Calculated properties

At the TM level, Sc2GaSn3 (I41/amd) shows a density of states within about 0.4 eV of the Fermi level of 0.483 states/eV per atom. According to GGA-PBEsol, a tetragonal lead diselenide(100) slab (I4/mcm) (9.6 Å film) (remark: doubtful) has a work function of 4.68 eV. At the GGA-PBEsol level, As at the Se position (AsSe) (site 7 of 7) in rhombohedral Zn4Mg3Se7 (R3m) (1 in 21) shows a substitution energy of 2.91 eV. At the HSE12s level, an orthorhombic Mo6NbTa5(001) slab (Immm) (6.8 Å film) shows a density of states within about 0.2 eV of the Fermi level of 0.892 states/eV per atom. At the HSE level, a neutral Ir-on-W antisite defect (IrW) in orthorhombic Ir2WNb (Pmmm) (32-atom cell) shows a density of states within about 0.4 eV of the Fermi level of 0.502 states/eV per atom. At the PET-OMAD-S (machine-learned potential) level, a monoclinic Nb2Ta2Ti(110) slab (C2/m) (13.0 Å film) shows a surface energy of 2.37 J/m2. According to r²SCAN+D3(BJ)-ATM, a triclinic RbICl(100) slab (P-1) (9.1 Å film) has a surface energy of 0.23 J/m2. At the r²SCAN+rVV10 level, Fe at the In position (FeIn) (site 5 of 6) in monoclinic In8P5As3 (Cm) (1 in 16) shows a substitution energy of 1.43 eV. According to GGA-PBEsol, Y6Rh4Zn3Au3 (Amm2) has a density of states within about 0.4 eV of the Fermi level of 0.657 states/eV per atom and an energy of mixing from Y3Rh2Au3 and Y3Rh2Zn3 in the P-62m structure of -11.65 meV/atom. At the HSE level, a monoclinic ZnLiNaSe2(110) slab (C2/m) (7.6 Å film) shows an ionization potential of 5.89 eV. At the HSE level, an orthorhombic Ga4InSb5(100) slab (Imm2) (8.8 Å film) shows a theoretical smallest direct gap of 1.191 eV. According to rMS-RPBEl, a tetragonal BiZr2O2(101) slab (I4/mmm) (7.1 Å film) has an electron affinity of 2.30 eV. According to HSE, monoclinic Al3GaN2P2 (Cm) has a theoretical band gap of 0.21 eV. According to r²SCAN, a neutral Fe vacancy (site 1 of 2) in FeNi2 (P-62m) (27-atom cell) has a density of states within about 0.4 eV of the Fermi level of 0.784 states/eV per atom, a spin polarisation near the Fermi level of -65.92 %, a net spin moment of the cell of 35.83 μB and a largest spin moment on one atom of 3.167 μB. At the r²SCAN level, K at the Sr position (KSr) (site 2 of 2) in trigonal CoFe2Sr3O9 (P-3m1) (1 in 9) (remark: doubtful: the cells may differ in a second way, such as a distortion that only some of them made, so their differences needn't come from the stated change) shows a lattice constant a of 5.409 Å, a lattice constant c of 6.616 Å, a mean distance from the doped site to its 12 nearest neighbours of 2.758 Å and a change in volume per atom of 1.057 %. According to GGA-PBEsol, a neutral Mg vacancy (VMg) in tetragonal In3Pd4Mg (I4/mmm) (32-atom cell) has a density of states within about 0.4 eV of the Fermi level of 0.379 states/eV per atom. According to r²SCAN+SOC, an orthorhombic SnAu3La3Mg2(010) slab (Amm2) (13.1 Å film) has a density of states within about 0.2 eV of the Fermi level of 0.741 states/eV per atom. According to TASK, P at the S position (PS) (next to 2 S) in monoclinic TlNaS3 (Cm) (1 in 18) has a net spin moment of the cell of 1.004 μB and a largest spin moment on one atom of 0.266 μB. At the EV93 level, a trigonal Fe5Si(10-10) slab (P-3m1) (13.6 Å film) shows a magnetic moment of 1.83 μB/atom. According to HSE, Mg substituting for Al (next to 2 P and 2 Sb) in In2AlPSb2 (Cm) (1 in 6) has a theoretical widest gap near the Fermi level of 0.755 eV and a theoretical gap between filled and empty levels of 0.000 eV. According to DFT-LDA, tetragonal AgIrCa2C (P4/mmm) has a density of states within about 0.4 eV of the Fermi level of 0.373 states/eV per atom. At the r²SCAN level, a monoclinic SnRhY2(010) slab (P21/m) (7.7 Å film) shows a density of states within about 0.2 eV of the Fermi level of 0.662 states/eV per atom. According to GGA-PBEsol, a neutral Ta vacancy in Zr2Ta3Ir (P63/mmc) (36-atom cell) has a density of states within about 0.4 eV of the Fermi level of 0.833 states/eV per atom. At the r²SCAN level, a hexagonal CoKCl3(10-10) slab (P63/mmc) (11.8 Å film) (remark: doubtful: the reference from which the result counts may be unsound) shows a surface energy of 0.05 J/m2. At the r²SCAN level, trigonal Zn3Y2Mg (P-3m1) shows a density of states within about 0.4 eV of the Fermi level of 0.475 states/eV per atom. At the HSE level, monoclinic barium monoaluminate (P21/m) shows a median energy of the optical transitions of 13.63 eV. At the PET-MAD-S 1.6 (machine-learned potential) level, a tetragonal Zn5Ag4Hf(110) slab (P4/mmm) (8.7 Å film) shows a surface energy of 1.18 J/m2. According to MACE-MPA-0 (machine-learned potential), monoclinic Ga12K11CsH12 (C2/m) (middle pair) has an interaction energy of the pair (negative for attraction) of -0.048 eV. At the PET-OMAD-S (machine-learned potential) level, orthorhombic Hf3MgN (Cmcm) shows a bulk modulus of 112 GPa. At the r²SCAN+D3(BJ) level, Hf at the Nb position (HfNb) (site 1 of 2) in hexagonal niobium(IV) selenide (P63/mmc) (1 in 12) shows a lattice constant a of 3.491 Å, a lattice constant c of 24.92 Å, a mean distance from the doped site to its 6 nearest neighbours of 2.624 Å and a change in volume per atom of 1.043 %. At the DFT-LDA level, a neutral Sb-on-Na antisite defect (SbNa) in tetragonal Na2CsSbSe4 (I-42m) (32-atom cell, from the pure elements) (remark: doubtful: it includes the strain energy of another functional's geometry) shows a formation energy of 2.80 eV. According to optB88-vdW, an AlB2-type zirconium boride(10-11) slab (8.6 Å film) (remark: doubtful: it includes the strain energy of another functional's geometry) has a surface energy of 3.02 J/m2.